Compound & Space group & expt. & Functional & Result \\
\hline
Mg(HCO2)2 & P21/c & - & hybrid DFT (HSE06) & theoretical direct band gap 6.83 eV \\
Zn2Si2As3P & Fmm2 & - & hybrid DFT (HSE06) & theoretical direct band gap 1.08 eV \\
Y4CdCl12 & C2/m & - & hybrid DFT (HSE06) & theoretical direct band gap 0.97 eV \\
Ba3Hf2SbO9 & P3m1 & - & hybrid DFT (HSE06) & theoretical direct band gap 3.33 eV \\
Tl2BaS2 & P-3m1 & - & DFT (r2SCAN) & theoretical direct band gap 2.03 eV \\
NaLiCrO4 & Imma & - & DFT (r2SCAN) & theoretical direct band gap 2.78 eV \\
Cs2MgCl4 & Pnma & - & hybrid DFT (HSE06) & theoretical direct band gap 6.52 eV \\
MgPdF4 & I4/mcm & - & hybrid DFT (HSE06) & theoretical direct band gap 3.22 eV \\
Na4CdSb2 & R-3m & - & hybrid DFT (HSE06) & theoretical direct band gap 1.40 eV \\
Ag4CoSc3O8 & R-3m & - & hybrid DFT (HSE06) & theoretical direct band gap 3.38 eV \\
Mn3SeS2 & Imm2 & - & hybrid DFT (HSE06) & theoretical direct band gap 3.39 eV \\
Si7AsH7 & P1 & - & hybrid DFT (HSE06) & theoretical direct band gap 2.71 eV \\
hexagonal InGaO3 & P63/mmc & InGaO3 (β-Ga2O3 type, C2/m): band gap 3.3 eV (approximate) & hybrid DFT (HSE06) & theoretical direct band gap 3.54 eV; density 6.73 g/cm3 \\
Na2Sr(CO3)2 & P1 & - & hybrid DFT (HSE06) & theoretical direct band gap 6.05 eV \\
MoO3·H2O & P-1 & - & hybrid DFT (HSE06) & theoretical direct band gap 4.77 eV \\
Ba2TiPoO6 & Fm-3m & - & hybrid DFT (HSE06) & theoretical direct band gap 3.37 eV \\